## Ag2HgGeSSe3 (Cm), (010) surface, 16.6 Å film
r²SCAN results
ionization energy: 6.0 eV

## perovskite LuGaO3 (Pnma), (100) surface, 11.0 Å film
PBEsol results
ionization energy: 6.3 eV